{"compound": "Mg4Pd2PtAu", "space_group": "#166", "method": "r2SCAN meta-GGA", "volume [Å³ per atom]": 16.1}